{"formula": "Zr4Ag", "sg": "I4/m", "xc": "BEEF-vdW", "remark": "doubtful: it includes the strain energy of another functional's geometry", "ΔHf [eV/atom]": 0.0}
{"formula": "tetragonal BaMg4Ge2Si", "sg": "P4/mmm", "case": "neutral vacant silicon site (VSi), cell size N_atoms = 32", "xc": "r²SCAN", "mean outward displacement of first-shell atoms from the defect site [angstrom]": -0.029, "maximum host-atom displacement [angstrom]": 0.035}
{"formula": "tetragonal TaW7", "sg": "P4/mmm", "case": "zirconium replacing tantalum (ZrTa), sublattice concentration 1/4", "xc": "SOGGA", "remark": "doubtful: it includes the strain energy of another functional's geometry", "substitution energy [eV]": 0.6}
{"formula": "tetragonal TaNbCrRu", "sg": "P4mm", "xc": "DFT-LDA", "density of states N(E) averaged over approximately EF ± 0.2 eV [states/eV per atom]": 0.446, "Fermi-surface average of vF [10⁵ m/s]": 3.596}